Computed values

Compound, System, Functional, On-site force constant of K (softest direction) [eV/Å²], On-site force constant of K (intermediate direction) [eV/Å²], On-site force constant of K (stiffest direction) [eV/Å²]
indium phosphide (InP), "point defect K(In), q = -2, with off-site relaxation of the potassium atom", HSE06, 3.0, 3.0, 5.9